The ligand transfer F* + BCl3 → Cl* + BFCl2, which hands Cl to a top Si atom (originally bonded to 3 O and 1 F) on alpha-cristobalite SiO<sub>2</sub> (101) surface bearing 4.9 F per square nanometre (1.63 nm² cell) was studied in ωB97M-V//r²SCAN+rVV10 (remark: not checked against measurements), where its energy of adsorption before the reaction step (negative if bound) equals -0.35 eV, its overall reaction energy, separated reactants to separated products equals -0.11 eV, its E(adsorbed products) − E(separated reactants) equals -0.45 eV and its desorption energy (E<sub>des</sub>) of the gas-phase product equals 0.34 eV.

Within rev-vdW-DF2//r²SCAN+rVV10, the etch step CF4(g) → CF3 (on 1 O and 1 Ti) + F (on 1 Ti) (CF4 breaking its C-F bond) on clean rutile TiO<sub>2</sub>(110) surface (1.15 nm² cell) (remark: not checked against measurements; sensitive to the slab's thickness) is found to have an energy of adsorption before the reaction step (negative if bound) of -0.27 eV and a product energy with respect to the separated reactants of -1.56 eV.

The reaction GeH4(g) + H* → GeH3* + H2(g) (exchange with a surface group; the molecule's Ge atom gives one of its own H atoms to the leaving group, and takes the surface's) at a surface Ge atom next to Ge on H-covered Si(001)-2×1 (2.36 nm² cell) was studied in rev-vdW-DF2//r²SCAN+rVV10 (remark: not checked against measurements), where its energy of adsorption before reaction, with negative values for bound states equals -0.19 eV, its reaction energy ΔE, separated reactants → separated products equals -0.48 eV, its reaction energy excluding product desorption (separated reactants to adsorbed products) equals -0.51 eV and its E<sub>des</sub> of the gaseous product equals 0.04 eV.

Within rev-vdW-DF2//r²SCAN+rVV10, the reaction GeH4(g) → GeH3* + H* (dissociative adsorption) at the two atoms of one dimer (bare Si and bare Si) on adsorbate-free Si(001)-(2×1) strained biaxially by −3.0% in the surface plane (2.22 nm² cell) (remark: not checked against measurements) is found to have an energy of adsorption before reaction, with negative values for bound states of -0.41 eV and an E<sub>rxn</sub> (product vs. separated reactants) of -2.12 eV.

The reaction Si2H6(g) → Si2H5* + H* (dissociative adsorption; Si2H5 goes to the Ga atom and H to the Si atom) at the two atoms of one dimer (bare Si and bare Ga) on unpassivated, adsorbate-free Si(001) surface, 2×1 (2.36 nm² cell) was studied in r²SCAN+rVV10 (remark: not checked against measurements), where its energy of adsorption before reaction, with negative values for bound states equals -0.57 eV and its reaction energy ΔE, separated reactants → product, at the most favorable site found equals -1.90 eV.

Within HSE06-D3(BJ)//r²SCAN+rVV10, the reaction N-H* + WCl5 → N-WCl4* + HCl (first ligand exchange) on β-Si3N4(0001) with 6.0 NH2 and 6.0 NH per nm² (1.50 nm² cell) (remark: not checked against measurements) is found to have an energy of adsorption before reaction, with negative values for bound states of -1.79 eV and a reaction energy excluding product desorption (separated reactants to adsorbed products) of -1.36 eV.

Within RPBE//r²SCAN+rVV10, the etch step HF(g) → F (on 1 Ir) + H (on 1 O) (HF splitting its H-F bond, starting over Ir and O) on Ir(111), with a quarter layer of O in fcc hollows (2×2) (1.02 nm² cell) (remark: not checked against measurements) is found to have an energy of adsorption before the reaction step (negative if bound) of 0.06 eV and a product energy with respect to the separated reactants of -0.02 eV.

The reaction H(g) + Cl* → HCl(g) (abstraction by a radical) at a surface Ge atom on Cl-passivated Ge(111) (1.25 nm² cell) was studied in HSE06-D3(BJ)//r²SCAN+rVV10 with a CCSD(T) cluster correction (remark: not checked against measurements), where its energy of adsorption before reaction, with negative values for bound states equals -0.02 eV, its reaction energy ΔE, separated reactants → separated products equals -0.94 eV, its reaction energy excluding product desorption (separated reactants to adsorbed products) equals -1.10 eV and its E<sub>des</sub> of the gaseous product equals 0.16 eV.

Within ωB97M-V//r²SCAN+rVV10, the ligand transfer F* + Al(CH3)3 → CH3* + AlF(CH3)2, which hands CH3 to a top Al atom (originally bonded to 3 O and 3 F) on fluorinated α-Al<sub>2</sub>O<sub>3</sub>(0001) with 15.3 F/nm² (1.37 nm² cell) (remark: not checked against measurements) is found to have an energy of adsorption before the reaction step (negative if bound) of -0.43 eV and a reaction energy from the separated reactants to the separated products, in the surface's lowest form found of 0.79 eV.

Within r²SCAN+rVV10, the reaction SiCl4(g) → SiCl3* + Cl* (dissociative adsorption; SiCl3 goes to the C atom and Cl to the Si atom) at an atom of a step's edge and the lower terrace's nearest (bare C and bare Si) on H-precovered 4H-SiC(0001) surface with bilayer steps, bare only where the reaction needs open sites (2.62 nm² cell) (remark: not checked against measurements) is found to have an energy of adsorption before reaction, with negative values for bound states of -0.36 eV and an E<sub>rxn</sub> (product vs. separated reactants) of -2.26 eV.

The reaction O-H* + Hf(NEtMe)4 → O-Hf(NEtMe)3* + HNEtMe (first ligand exchange) on hydroxylated m-HfO<sub>2</sub>(-111), OH_t = 2.3 nm⁻² and OH_br = 2.3 nm⁻² (t = terminal, br = bridging) (1.31 nm² cell) was studied in rev-vdW-DF2//r²SCAN+rVV10 (remark: not checked against measurements), where its energy of adsorption before reaction, with negative values for bound states equals -1.92 eV, its reaction energy ΔE, separated reactants → separated products equals -2.71 eV, its energy change from the separated reactants to the separated products, at the energetically preferred site found equals -2.78 eV and its reaction energy excluding product desorption (separated reactants to adsorbed products) equals -2.51 eV.

Within r²SCAN+rVV10, the etch step *TiF2 + HF(g) → *TiF2-F + H (on 1 O) (HF splitting its H-F bond; once the site has reacted with 2 HF) on SrTiO<sub>3</sub>(001) (tetragonal phase, TiO<sub>2</sub> termination, no adsorbates) (1.21 nm² cell) (remark: not checked against measurements; the reference surface relaxed to a lower form) is found to have an energy of adsorption before the reaction step (negative if bound) of -0.53 eV.

Within RPBE//r²SCAN+rVV10, the reaction Ru(dmbd)(CO)3 → Ru(dmbd)(CO)2* + CO* (dissociative adsorption; dmbd = 2,3-dimethylbutadiene) on adsorbate-free Al(111) (1.10 nm² cell) (remark: not checked against measurements) is found to have an energy of adsorption before reaction, with negative values for bound states of 0.82 eV, an E<sub>rxn</sub> (product vs. separated reactants) of 1.10 eV and a reaction energy ΔE, separated reactants → product, at the most favorable site found of 0.99 eV.

Within rev-vdW-DF2//r²SCAN+rVV10, the ligand transfer Cl* + Hhfac → hfac* + HCl, which hands hfac to a top Mg atom (originally bonded to 5 Cl) on MgCl<sub>2</sub>(10-14) (1.56 nm² cell) (remark: not checked against measurements) is found to have an energy of adsorption before the reaction step (negative if bound) of -0.68 eV, an overall reaction energy, separated reactants to separated products of 0.08 eV, an E(adsorbed products) − E(separated reactants) of -0.10 eV and a desorption energy (E<sub>des</sub>) of the gas-phase product of 0.18 eV.

Within HSE06-D3(BJ)//r²SCAN+rVV10, the reaction O-Hf(C5H5)(NMe2)2* + H2O → O-Hf(C5H5)(NMe2)(OH)* + HNMe2 (co-reactant's ligand exchange; following O-H* + HfCp(NMe2)3 → O-Hf(C5H5)(NMe2)2* + HNMe2; the grafted Hf is bonded to one O and one OH of the surface) on hydroxylated hexagonal La<sub>2</sub>O<sub>3</sub>(0001) surface with 10.0 OH/nm² (1.20 nm² cell) (remark: not checked against measurements) is found to have an energy of adsorption before reaction, with negative values for bound states of -0.73 eV and a reaction energy excluding product desorption (separated reactants to adsorbed products) of -0.48 eV.

The ligand transfer F* + SiCl4 → Cl* + SiFCl3, which hands Cl to a top Zr atom (originally bonded to 6 F) on β-phase ZrF<sub>4</sub>(100) (1.54 nm² cell) was studied in rev-vdW-DF2//r²SCAN+rVV10 (remark: not checked against measurements), where its energy of adsorption before the reaction step (negative if bound) equals -0.35 eV, its E(adsorbed products) − E(separated reactants) equals -0.40 eV and its reaction energy from the separated reactants to the separated products, in the surface's lowest form found equals -0.21 eV.